Crystal, System, Theory, Remark, Shortest Si–Mo bond length between adsorbate and surface [Å], Shortest H–Mo bond length between adsorbate and surface [Å], Longest intra-adsorbate Si-H bond length [Å], d(Si–Cl) in the adsorbate [Å]
SiH2Cl on Si-terminated tetragonal MoSi2(112) with 19.4 preadsorbed Mo atoms per nm², 1.24 nm² cell, rev-vdW-DF2, an adsorbed state may be short-lived, 2.48, 1.88, 1.67, 2.10